Si, defect pair of a substitutional nitrogen impurity and a substitutional germanium impurity (N_Si–Ge_Si), charge 0, spin 1/2, about C3v symmetry, nucleus: Si with 4 Si at 2.35 to 2.36 Å, 5.86 Å from the atom with the most spin, mean of 3 alike by r2SCAN on HSE06 geometries (remark: sensitive to the k-mesh; the isotropic part lacks core polarization) → isotropic ²⁹Si hyperfine coupling a -20.3 MHz, axial ²⁹Si hyperfine coupling b (A∥ = a + 2b) -2.15 MHz
4H-SiC, interstitial nitrogen (Nᵢ), 4H polytype, charge 0, spin 1/2, about Cs symmetry, nucleus: Si with 4 C at 1.79 to 1.88 Å, 1.79 Å from the atom with the most spin, mean of 2 alike by DD-PBE0 on HSE06 geometries (remark: the isotropic part lacks core polarization) → isotropic ²⁹Si hyperfine coupling a 32.2 MHz, axial ²⁹Si hyperfine coupling b (A∥ = a + 2b) 0.82 MHz
α-quartz SiO₂, defect pair of germanium substituting for silicon and fluorine substituting for oxygen (Ge_Si–F_O), charge 0, spin 1/2, about C1 symmetry, nucleus: Si with 4 O at 1.61 to 1.62 Å, 2.98 Å from the atom with the most spin by HSE06 (remark: the isotropic part lacks core polarization) → isotropic ²⁹Si hyperfine coupling a 4.47 MHz, axial ²⁹Si hyperfine coupling b (A∥ = a + 2b) 0.44 MHz
beta-Si₃N₄, zinc substituting for silicon (Zn_Si), charge -1, spin 1/2, about Cs symmetry, nucleus: Si with 4 N at 1.65 to 1.77 Å, 3.5 Å from the atom with the most spin, mean of 2 alike by r2SCAN on HSE06 geometries (remark: the isotropic part lacks core polarization) → isotropic ²⁹Si hyperfine coupling a 4.29 MHz, axial ²⁹Si hyperfine coupling b (A∥ = a + 2b) -0.38 MHz